crystal, functional, remark, ΔE_form [eV/atom]
"glassy Si-Al-Y-O-N (cation ratio Si:Al:Y = 51:31:18, N/(N+O) = 0.1)", r2SCAN, a learned potential made the glass, -2.936